ScRh3Au2 (space group P-3m1)
functional: r2SCAN
compression modulus: 180 GPa

orthorhombic ThU3C4 (space group Cmmm, orthorhombic)
functional: r2SCAN
V/N: 16.4 Å^3/atom

hexagonal Mn2Ni3Si (space group P6_3/mmc, hexagonal), (11-23)-oriented surface
functional: r2SCAN
surface energy: 2.25 J/m^2

La2Zr2O7 pyrochlore, interstitial helium atom (He_i)
functional: BEEF-vdW
change in total cell magnetisation on addition of one helium atom: 0.00 Bohr magnetons

orthorhombic HfGeSi (space group Cmcm, orthorhombic), (001)-oriented surface
functional: r2SCAN
vacuum work function: 4.37 eV

LuNiSi2 (space group Cmcm)
functional: r2SCAN
mass per unit volume: 7.81 g/cm³
E_compound − E_competing phases: -36 meV/atom
cohesive energy: 5.39 eV/atom
DOS at E_F: 0.31 per eV per atom

orthorhombic LaYAl2O6 (space group Pmc2_1, orthorhombic)
functional: r2SCAN
compression modulus: 198 GPa

monoclinic Li3Ca2PN4 (space group C2/m, monoclinic)
functional: r2SCAN
compression modulus: 62 GPa

perovskite DyGaO3, (001)-oriented surface
functional: r2SCAN
surface energy: 1.59 J/m^2

tetragonal FeNi2Zn (space group P4/mmm, tetragonal)
functional: r2SCAN
V/N: 11.5 Å^3/atom

tetragonal ordered Mg0.25Hg0.5Zn0.25Se (space group I-4, tetragonal)
functional: G0W0@r2SCAN (with r2SCAN's spin-orbit coupling added)
minimum vertical band gap from one-shot GW with spin-orbit coupling: 1.45 eV
calculated offset of the smallest direct gap above the band gap in G0W0 with SOC: 0.00 eV

trigonal LuGaAs2 (space group P3m1, trigonal)
functional: HSE06 with spin-orbit coupling
offset of the lowest direct bandgap above the fundamental bandgap (HSE06 hybrid functional with spin–orbit interaction): 0.12 eV
decrease in the HSE06 bandgap on including SOC: 0.12 eV

monoclinic Al(NH3)(NH2)F2 (space group Pc, monoclinic)
functional: r2SCAN+rVV10
formation energy: -1.42 eV/atom

monoclinic Cu2BeSiTe4 (space group Pc, monoclinic)
functional: DD-RSH-CAM with spin-orbit coupling
calculated E_gap: 1.24 eV

tetragonal V2RuHg (space group P4/nmm, tetragonal)
functional: r2SCAN
V/N: 15.7 Å^3/atom

tetragonal HfNbSi (space group I4/mmm, tetragonal), (110)-oriented surface
functional: r2SCAN
surface energy: 2.23 J/m^2